At the r²SCAN level, a (101̄1) slab of Mo₆Ni₇ intermetallic (No. 166) (thickness t = 4.0 Å) shows a surface energy per unit area of 2.85 J m⁻². At the HSE12s level, the (100) surface of Zn5S2Te3 (I-4m2) (8.2 Å film) shows a calculated E_g (direct) of 2.446 eV. At the GGA-PBEsol level, a (101̄0) slab of barium gadolinium oxide BaGdO₃ (No. 167) (thickness t = 5.3 Å) shows a ⟨d_NN⟩ of 2.168 Å, an extent of the slab's atomic coordinates along the surface normal of 4.547 Å and a shortest interatomic distance d_min of 2.015 Å. According to GGA-PBEsol, Zr2Rh2Au (P4/mbm) has a C33 of 205.0 GPa, a C44 of 65.23 GPa, a Poisson's ratio (Voigt–Reuss–Hill average) of 0.369, a v_L (polycrystal) of 4.657 km s⁻¹, a transverse sound velocity v_t of the polycrystalline aggregate of 2.122 km s⁻¹ and a θ_D^el of 274.2 K. At the vdW-DF3-opt2 level, the (010) surface of SiC (Amm2) (15.7 Å film) (remark: doubtful: it includes the strain energy of another functional's geometry) shows a surface energy per unit area of 2.49 J m⁻². As measured, SiC (hexagonal, P63mc) has a mean surface energy of 3 J/m². At the DFT-LDA level, a neutral tantalum vacancy (VTa) in TaSe₂H (No. 160) (relative to the pure elements, supercell of 28 atoms) (remark: doubtful: it includes the strain energy of another functional's geometry) shows a defect formation energy of 7.78 eV. According to r²SCAN, a (101̄0) slab of RbNiBr₃ (rubidium nickel tribromide) (No. 194) (thickness t = 12.5 Å) (remark: not the ground state) has an ionization potential of 5.45 eV. At the HISS level, CaLa2O4 (Fd-3m) shows a calculated max. energy gap near E_F of 5.943 eV and a calculated electronic gap between occupied and empty levels of 5.943 eV. At the r2SCAN+D3(BJ) level, a BaSbO₂Cl(100) slab (No. 63) (thickness t = 5.8 Å) shows a surface energy per unit area of 0.86 J m⁻². According to PET-MAD-S 1.6 (machine-learned potential), Pd8BiP3 (Cm) (remark: doubtful: the cell and its end members may not have kept one structure) has a Pd₂P–Pd₂Bi mixing energy (Cmc21 endmembers as reference) of -11.43 meV per atom. According to HSE06@PBE, the (100) surface of Pb4STe3 (C2/m) (21.8 Å film) has a calculated electronic band gap of 1.16 eV. At the vdW-DF-C09 level, a (001) slab of Pt₂Ni intermetallic (No. 141) (thickness t = 17.1 Å) shows a workfunction of 5.39 eV.